Computed values

HSE06 at r2SCAN's lattice gives the N_{O}–Ge_{La} pair in A-La₂O₃ (q = 0, 4-fold coordinated O site, C1 symmetry (nearly Cs)) a d(N–Ge) at the defect of 1.790 Å.